At the vdW-DF2 level, Co7Ge2Si2 (space group P3m1) shows a near-Fermi-level density of states (DOS, window half-width ≈ 0.4 eV) of 0.984 states/eV per atom, a spin polarisation near the Fermi level of -23.09 % and a maximum site-projected spin moment of 0.882 μB.
According to DFT-PBE, tantalum niobium carbide (Ta2NbC3) (space group C2/m) (ordered variant in Immm) has a near-Fermi-level density of states (DOS, window half-width ≈ 0.4 eV) of 0.335 states/eV per atom.
According to r²SCAN+rVV10, Ti4Ta4CN7 (space group Amm2) has a near-Fermi-level density of states (DOS, window half-width ≈ 0.4 eV) of 0.390 states/eV per atom.
At the DFT-PBE level, tungsten platinum silicide (WPtSi) (space group Pnma) (fixed TiPtSi cell) shows a near-Fermi-level density of states (DOS, window half-width ≈ 0.4 eV) of 0.583 states/eV per atom.